DFT results

Formula	Space group	Functional	Result
GaAlSe3	Cc, monoclinic	r2SCAN+rVV10 and r2SCAN	elastic constant (C44) 22.7 GPa; elastic constant (C55) 21.9 GPa; elastic constant (C66) 27.2 GPa; elastic constant (C15) 9.1 GPa; elastic constant (C25) -9.3 GPa; elastic constant (C35) -2.4 GPa
SrCaMgAs2	Cmc21, orthorhombic	r2SCAN+rVV10 and r2SCAN	elastic constant (C11) 111 GPa; elastic constant (C12) 35.5 GPa; elastic constant (C13) 26.8 GPa; elastic constant (C22) 88.0 GPa; elastic constant (C23) 30.6 GPa; elastic constant (C33) 50.4 GPa
MgInGaF6	P312, trigonal	DFT (r2SCAN)	elastic constant (C11) 85.1 GPa; elastic constant (C12) 43.0 GPa; elastic constant (C13) 25.7 GPa; elastic constant (C33) 45.6 GPa; elastic constant (C44) 10.1 GPa; elastic constant (C15) 3.7 GPa
C8H8Cl2CoN4	I4122, tetragonal	r2SCAN+rVV10 and HSE06	elastic constant (C11) 28.5 GPa; elastic constant (C12) 8.4 GPa; elastic constant (C13) 21.9 GPa; elastic constant (C33) 61.2 GPa; elastic constant (C44) 14.8 GPa; elastic constant (C66) 10.2 GPa
Bi2GeSe4	R3m, rhombohedral	r2SCAN+rVV10 and r2SCAN	elastic constant (C11) 85.5 GPa; elastic constant (C12) 26.7 GPa; elastic constant (C13) 20.7 GPa; elastic constant (C33) 36.4 GPa; elastic constant (C44) 23.0 GPa; elastic constant (C14) 11.4 GPa
TiV3O9	Cc	r2SCAN+U and HSE06	elastic constant (C46) 1.0 GPa
Cu3NbSeS3	R3m, rhombohedral	DFT (r2SCAN)	elastic constant (C11) 74.2 GPa; elastic constant (C12) 21.1 GPa; elastic constant (C13) 29.5 GPa; elastic constant (C33) 72.3 GPa; elastic constant (C44) 34.5 GPa; elastic constant (C14) 8.8 GPa
K2SnO2	P212121, orthorhombic	DFT (r2SCAN)	elastic constant (C11) 52.5 GPa; elastic constant (C12) 16.0 GPa; elastic constant (C13) 7.8 GPa; elastic constant (C22) 55.5 GPa; elastic constant (C23) 12.9 GPa; elastic constant (C33) 45.0 GPa
Cu2SiSe3	Cc, monoclinic	DFT (r2SCAN)	elastic constant (C46) -10.1 GPa
LBO (LiB3O5)	-	DFT (r2SCAN)	elastic constant (C11) 114 GPa; elastic constant (C12) 41.8 GPa; elastic constant (C13) 75.8 GPa; elastic constant (C22) 192 GPa; elastic constant (C23) 74.3 GPa; elastic constant (C33) 122 GPa
CuAlTeSe	I212121, orthorhombic	DFT (r2SCAN)	elastic constant (C44) 38.6 GPa; elastic constant (C55) 39.2 GPa; elastic constant (C66) 39.0 GPa
CaYAsSe	R3m, rhombohedral	r2SCAN+rVV10 and r2SCAN	elastic constant (C11) 125 GPa; elastic constant (C12) 31.9 GPa; elastic constant (C13) 38.6 GPa; elastic constant (C33) 110 GPa; elastic constant (C44) 51.0 GPa; elastic constant (C14) 11.5 GPa
C6H5O3PSn	Cc, monoclinic	r2SCAN+rVV10 and r2SCAN	elastic constant (C46) -6.0 GPa
AgAlCr4S8	F-43m, cubic	r2SCAN and PBEsol+U	elastic constant (C11) 134 GPa; elastic constant (C12) 72.0 GPa; elastic constant (C44) 43.1 GPa
Ba3Fe2Ge4O14	C2, monoclinic	r2SCAN+U and HSE06	elastic constant (C11) 145 GPa; elastic constant (C12) 66.6 GPa; elastic constant (C13) 67.8 GPa; elastic constant (C22) 110 GPa; elastic constant (C23) 76.9 GPa; elastic constant (C33) 160 GPa
KNdSiS4	P21	r2SCAN+rVV10 and r2SCAN	elastic constant (C44) 11.2 GPa; elastic constant (C55) 15.7 GPa; elastic constant (C66) 16.3 GPa; elastic constant (C15) -11.1 GPa; elastic constant (C25) 0.8 GPa; elastic constant (C35) 0.3 GPa
ordered GeTe0.875Se0.125	R3m, rhombohedral	r2SCAN+rVV10 and r2SCAN	elastic constant (C11) 98.6 GPa; elastic constant (C12) 20.5 GPa; elastic constant (C13) 21.7 GPa; elastic constant (C33) 39.1 GPa; elastic constant (C44) 33.6 GPa; elastic constant (C14) -20.6 GPa
Cu2TeS3	Cc	DFT (r2SCAN)	elastic constant (C46) -9.3 GPa
Co3Fe(PO4)4	Pm, monoclinic	r2SCAN+U and HSE06	elastic constant (C46) -1.2 GPa
Cu2HgSiTe3S	Cm, monoclinic	r2SCAN+rVV10 and r2SCAN	elastic constant (C44) 32.9 GPa; elastic constant (C55) 33.2 GPa; elastic constant (C66) 16.4 GPa; elastic constant (C15) -0.5 GPa; elastic constant (C25) -0.7 GPa; elastic constant (C35) -3.2 GPa
Zn3SeS2	Cc, monoclinic	DFT (r2SCAN)	elastic constant (C44) 29.4 GPa; elastic constant (C55) 29.3 GPa; elastic constant (C66) 38.2 GPa; elastic constant (C15) 12.4 GPa; elastic constant (C25) -12.4 GPa; elastic constant (C35) -0.1 GPa
ordered CuInTe0.5S1.5	C2, monoclinic	DFT (r2SCAN)	elastic constant (C46) 0.4 GPa
IOF3	P212121, orthorhombic	r2SCAN+rVV10 and r2SCAN	elastic constant (C44) 26.1 GPa; elastic constant (C55) 12.6 GPa; elastic constant (C66) 18.4 GPa
Zn2VIO7	Pc, monoclinic	DFT (r2SCAN)	elastic constant (C46) -1.7 GPa